First-principles data

Calculations on Cu3MnSe4 in I-42m, No. 121 with r2SCAN yield a C66 of 20.0 GPa.
Calculations on trigonal SiO2(10-10)/orthorhombic LaFeO3(110) with r2SCAN+rVV10 yield an ideal work of separation (W_sep) of 2.63 J/m^2 and a potential step due to the interface dipole of 1.17 eV.
With r2SCAN + spin-orbit coupling, we obtain for Fe2GaMnN in C2/m, No. 12 a magnetic anisotropy energy density of 0.21 MJ/m³ and a magnetocrystalline anisotropy energy of 0.025 meV per magnetic atom.
Calculations on W_Nb in BaNbO6Sb in P-31c, No. 163 (at the defect's most favorable μ limit) with r2SCAN with HSE06 band edges yield a defect formation energy E^f for a mid-gap Fermi level of -0.48 eV.
With r2SCAN, we obtain for Sc3Ir4P4 in Immm a principal EFG component V_zz at the Ir site of -8.71 ×10²¹ V/m², an Ir quadrupolar asymmetry parameter η_Q of 0.35, an unsigned quadrupole coupling constant (QCC) of Ir of 172 MHz and a highest ν_NQR(Ir) of 87.7 MHz.
With r2SCAN, we obtain for AuGa4La2Rh3 in P-4m2, No. 115 a principal EFG component V_zz at the Au site of 12.5 ×10²¹ V/m² and an Au quadrupolar asymmetry parameter η_Q of 0.00.
Calculations on BaS3Te in Pnma, No. 62 with r2SCAN + spin-orbit coupling yield a n_i(900 K) of 8.2e+14 per cm³.
Calculations on HfZrRh in I4mm with r2SCAN yield an energy of the lowest plasmon mode of 9.51 eV and a bandwidth of hyperbolic dispersion of 0.00 eV.
Calculations on N on O's site in Zn3O(SO4)2 in P21/m (site 2e at 0.13 0.25 0.01) with r2SCAN with HSE06 band edges yield a classical barrier for electron capture by multiphonon emission at a center of charge 0 of 1.54 eV.
Calculations on BS3Tb in Pna2_1, No. 33 with r2SCAN yield a one-dimensional rms displacement of Tb atoms at 298 K of 0.095 angstrom, a one-dimensional rms displacement of B atoms at 298 K of 0.095 angstrom and a one-dimensional rms displacement of S atoms at 298 K of 0.097 angstrom.
With r2SCAN, we obtain for Ga3Pu(BO3)4 in C2 a magnitude of m_s(Pu) with SOC of 4.28 Bohr magnetons and a total spin magnetic moment with spin-orbit coupling of 4.85 μB per formula unit.
Calculations on CrIr4Ru in C2/m, No. 12 with r2SCAN + spin-orbit coupling yield a magnetic anisotropy energy density of 4.96 MJ/m³ and a magnetocrystalline anisotropy energy of 2.6 meV per magnetic atom.
With r2SCAN, we obtain for the 193Ir Mössbauer spectrum of La2Ir2Si2C in C2/m a quadrupolar splitting for Ir of -1.03 mm/s, a principal EFG component V_zz at the Ir site of -6.23 ×10²¹ V/m² and an Ir quadrupolar asymmetry parameter η_Q of 0.68.
Calculations on B2O4Sr in Pbcn, No. 60 (evaluated at temperature T = 300 K) with r2SCAN yield a median phonon scattering time for heat-carrying modes in the direction of best heat conduction of 1.2 ps.
Calculations on AuBPt3 in R-3m, No. 166 with r2SCAN yield a principal EFG component V_zz at the B site of -0.36 ×10²¹ V/m², an unsigned quadrupole coupling constant (QCC) of B of 0.353 MHz and a highest ν_NQR(B) of 0.176 MHz.
Calculations on amorphous Si78La22 oxide with r2SCAN+U with HSE06's shift (remark: a learned potential made the glass) yield a calculated optical band gap (Tauc) of 6.561 eV and a refractive index at a wavelength of 633 nm of 1.621.
With r2SCAN, we obtain for AgCuF6Zn in P-31c, No. 163 (evaluated at temperature T = 300 K) a κ_ph ∥ a of 2.4 W/mK, a κ_ph ∥ b of 2.4 W/mK and a κ_ph ∥ c of 1.4 W/mK.
Calculations on GaMn2Nb in P4/mmm, No. 123 with r2SCAN + spin-orbit coupling yield an orbital moment of Mn for c-axis magnetisation of 0.006 Bohr magnetons, an orbital moment of Nb for c-axis magnetisation of -0.016 Bohr magnetons, an orbital moment of Ga for c-axis magnetisation of -0.001 Bohr magnetons, a m_orb(Mn) for M ∥ a of 0.009 Bohr magnetons and a m_orb(Ga) for M ∥ a of -0.002 Bohr magnetons.
Calculations on As3Sc10Sn3 in P-62m, No. 189 with r2SCAN yield a ΔE (lowest non-altermagnetic order minus lowest altermagnetic order) of 1.5 meV per magnetic atom.
With r2SCAN+rVV10, we obtain for Cl4CuPd in P-1, No. 2 a m_h at 15° to the (100) plane normal of 1.4 mₑ, a m_h* (14° from c) of 4.6 mₑ and a hole effective mass m_h* at 13° from the b* axis of 6.9 mₑ.
With r2SCAN, we obtain for Ir4Zn9Zr11 in Cmmm, No. 65 a principal EFG component V_zz at the Ir site of 34.1 ×10²¹ V/m², an Ir quadrupolar asymmetry parameter η_Q of 0.61, an unsigned quadrupole coupling constant (QCC) of Ir of 673 MHz and a highest ν_NQR(Ir) of 357 MHz.
Calculations on the Si1−xGex (x = 0.78125)–Si1−xSnx (x = 0.09375) heterointerface, coherently strained to (001)-oriented Si0.5Ge0.5 with HSE06 + spin-orbit coupling (remark: the electron barrier from the first layer into the second missed its lab check) yield a conduction band offset (Si0.90625Sn0.09375 relative to Si0.21875Ge0.78125) of -0.344 eV.
With HSE06 + spin-orbit coupling, we obtain for AsLaPd in P6_3/mmc, No. 194 an intrinsic S_cc(600 K) of -28 μV K⁻¹.
Calculations on TcCl3 in R-3m with r2SCAN+rVV10 shifted to the HSE06 gap yield a real part of the refractive index at 589 nm with the electric field perpendicular to c of 2.84 and a refractive index n_c at 589 nm of 2.66.
Calculations on Cs4Os2OCl10 in Pbca with r2SCAN+rVV10 yield a principal EFG component V_zz at the Os site of 10.5 ×10²¹ V/m², an Os quadrupolar asymmetry parameter η_Q of 0.29, an unsigned quadrupole coupling constant (QCC) of Os of 218 MHz, a highest ν_NQR(Os) of 111 MHz, a principal EFG component V_zz at the O site of -0.23 ×10²¹ V/m² and an O quadrupolar asymmetry parameter η_Q of 0.95.
With r2SCAN, we obtain for NiPt3RhW in Cmcm, No. 63 a W quadrupolar asymmetry parameter η_Q of 0.67.
Calculations on NbFe6P4 in P-6m2 with r2SCAN + spin-orbit coupling yield a magnetic anisotropy energy density of 0.12 MJ/m³ and a magnetocrystalline anisotropy energy of 0.016 meV per magnetic atom.
With r2SCAN, we obtain for AuInPtSr in R3m, No. 160 a principal EFG component V_zz at the Pt site of 19.5 ×10²¹ V/m² and a Pt quadrupolar asymmetry parameter η_Q of 0.00.
With r2SCAN+rVV10, we obtain for Ag2HgS3SnTe in Cm, No. 8 a principal EFG component V_zz at the Hg site of 11.9 ×10²¹ V/m², a Hg quadrupolar asymmetry parameter η_Q of 0.70, an unsigned quadrupole coupling constant (QCC) of Hg of 111 MHz and a highest ν_NQR(Hg) of 59.9 MHz.
Calculations on La8RuAg2C in P-1 with r2SCAN yield a principal EFG component V_zz at the C site of 0.36 ×10²¹ V/m² and a C quadrupolar asymmetry parameter η_Q of 0.03.
Calculations on Ag2Cr2S6Si in C2/m, No. 12 with r2SCAN + spin-orbit coupling yield an orbital moment of Cr with magnetisation in the [1 0 −0.12] direction of -0.016 Bohr magnetons and a m_orb(Cr) for M ∥ b of -0.018 Bohr magnetons.
Calculations on double perovskite DyNbO6Sr2 with r2SCAN yield a polaron mass for electrons of 1.8 mₑ.